{"compound": "N dangling bond backed by two Al and one Ga, with the N replaced by Se, near the SiO2/polar Al0.25Ga0.75N interfaces", "system": "1.0 Å into the Al0.25Ga0.75N from interface 2, the N face, (000-1), of Al0.25Ga0.75N against SiO2", "method": "HSE06", "remark": "one site in one model; includes a wider rearrangement of the stack; its depth differs with its charge; this method missed its lab check", "transition level above valence band of Al0.25Ga0.75N (+2/0) [eV]": 0.50}
{"compound": "N dangling bond backed by two Si and one Ga, with the N replaced by Se, near the Si3N4/polar Al0.25Ga0.75N interfaces", "system": "1.4 Å into the amorphous Si3N4 from interface 1, the metal face, (0001), of Al0.25Ga0.75N against Si3N4", "method": "HISS", "remark": "one site in one model; a metastable level in HSE06; the carrier is trapped on other atoms nearby; the same calculation in HSE06 missed its lab check", "transition level above valence band of Al0.25Ga0.75N (+1/0) [eV]": 1.01}